When Hg substituting for Li (Hg_Li) (2-fold site) in hexagonal trilithium arsenide (Li3As) in P6/mmm, hexagonal (1 out of 24) is calculated with PBE+D3(BJ) (remark: doubtful: it includes the strain energy of another functional's geometry), the substitutional energy is 1.01 eV. We ran GGA-PBEsol on Sb substituting for Nb (Sb_Nb) in tetragonal HfNbO4 in P-4m2, tetragonal (1 out of 4) (remark: doubtful) and found that its substitutional energy is 1.75 eV. When Mo substituting for Ta (Mo_Ta) in tetragonal ZrTaC2 in P4/mmm, tetragonal (-1.6% biaxial strain in the (001) plane, 1/8 doping) is calculated with PET-OMAD-S (machine-learned potential), the substitutional energy is 1.69 eV. When In substituting for Cd (In_Cd) in orthorhombic CdMg3O4 in Amm2, orthorhombic (1 out of 4) is calculated with vdW-DF-C09 (remark: doubtful: it includes the strain energy of another functional's geometry), the substitutional energy is 0.02 eV. We ran LDA on Sb substituting for Te (Sb_Te) in hexagonal TlGaSeTe in P-6m2, hexagonal (1 out of 8) (remark: doubtful: it includes the strain energy of another functional's geometry) and found that its substitutional energy is 0.97 eV. When V substituting for Ti in HfZrTi2N4 in P-1 (1 in 8) is calculated with MACE-MPA-0 (machine-learned potential), the substitutional energy is 1.41 eV. We ran GGA-PBEsol on Cl substituting for Te in a sheet of BiSbSe2Te (1 in 7) and found that its substitutional energy is -0.57 eV. When S substituting for P (S_P) in cubic aluminum monophosphide (1 out of 27) is calculated with rSCAN (remark: doubtful: it includes the strain energy of another functional's geometry), the substitutional energy is 0.20 eV. When P substituting for Se (P_Se) (site 4 of 4) in trigonal NbWSe4 in P-3m1, trigonal (1 out of 24) is calculated with PBE+D3(BJ), the substitutional energy is 1.41 eV. When In substituting for Hg (In_Hg) in rhombohedral HgZnSe2 in R3m, rhombohedral (-1% equibiaxial strain in (0001) ∥ cubic {111}, replacing 1 in every 7) is calculated with LDA (remark: doubtful: it includes the strain energy of another functional's geometry), the substitutional energy is -0.10 eV. When Ge substituting for N (Ge_N) (next to 3 Al and 1 In) in monoclinic ScInAl2N4 in Pm, monoclinic (1 out of 16) is calculated with GGA-PBE, the substitutional energy is 4.20 eV. When Al substituting for Ge (Al_Ge) in rhombohedral GeSb2Se2Te2 in R3m, rhombohedral (1 out of 4) is calculated with r2SCAN+rVV10 (remark: doubtful: it includes the strain energy of another functional's geometry), the substitutional energy is -0.40 eV.